ordered LiZnAs₀.₅P₀.₅ (space group No. 8), +2.4% [100] uniaxial strain, lateral dimensions fixed / PBEsol (remark: doubtful) / static k value: 22.8
CsBeBr₃ (space group No. 36) / PBEsol / static k value: 5.9
Cs2HfF6 (space group P-3m1), on the lattice of Fr2HfF6 / r2SCAN / static k value: 9.0
ordered K₀.₅Na₀.₅BaBr₃ (space group No. 146), biaxial ε∥ = +1.5%, (0001) plane / r2SCAN / static k value: 6.0